shorted parallel-plate capacitor made of (0001)-oriented WZ Al<sub>0.67</sub>Sc<sub>0.33</sub>N and (111)-oriented, titanium-terminated TiN electrodes, 16 cation monolayers, alloy ordered with zigzag chains of the minor cation, misfit taken up by straining the rocksalt TiN, atomically abrupt interfaces, no domain walls, numbering starts at the interface with negative polarization charge
functional: r2SCAN+rVV10
remark: not checked against measurements; the electrode is strained by up to 5.6%
layer-resolved density of states at E<sub>F</sub> for cation layer 13: 0.00021 per eV per cation
layer-resolved density of states at E<sub>F</sub> for cation layer 14: 0.0011 per eV per cation
layer-resolved density of states at E<sub>F</sub> for cation layer 15: 0.0073 per eV per cation
layer-resolved density of states at E<sub>F</sub> for cation layer 16: 0.025 per eV per cation

short-circuited metal-ferroelectric-metal capacitor of P4mm PbTiO<sub>3</sub>(001) with RuO<sub>2</sub>-terminated SrRuO<sub>3</sub>(001) as the metal, t<sub>FE</sub> = 17 cation layers, PbO-terminated, film strain ε<sub>xx</sub> = ε<sub>yy</sub> = -3%, cubic perovskite SrRuO<sub>3</sub> strained to the FE lattice, sharp interfaces, single domain, layer index starting at the interface at the tail of P
functional: r2SCAN+rVV10
remark: not checked against measurements
layer-resolved density of states at E<sub>F</sub> for cation layer 13: 0.00017 per eV per cation
layer-resolved density of states at E<sub>F</sub> for cation layer 14: 0.0042 per eV per cation
layer-resolved density of states at E<sub>F</sub> for cation layer 15: 0.0044 per eV per cation
layer-resolved density of states at E<sub>F</sub> for cation layer 16: 0.27 per eV per cation
layer-resolved density of states at E<sub>F</sub> for cation layer 17: 0.13 per eV per cation